Task: estimate the r²SCAN result for monoclinic Ni2Y3Ge4 in C2/m, No. 12.
Answer: plasma frequency 3.03 eV, square root of the mean-square Fermi velocity 4.27 ×10⁵ m/s, ρ0λ product 24.3 ×10⁻¹⁶ Ω m², ħω_p,min 2.13 eV, highest plasma frequency ωp in any direction 3.42 eV and ρλ along the most favorable axis 19.0 ×10⁻¹⁶ Ω m²

Q: What does r²SCAN give for tetragonal PtPd4MnP in P4/mmm, No. 123?
A: The plasma frequency is 4.54 eV, the square root of the mean-square Fermi velocity is 6.71 ×10⁵ m/s, the ρ0λ product is 16.9 ×10⁻¹⁶ Ω m², the ħω_p,min is 4.37 eV, the highest plasma frequency ωp in any direction is 4.86 eV and the ρλ along the most favorable axis is 14.3 ×10⁻¹⁶ Ω m².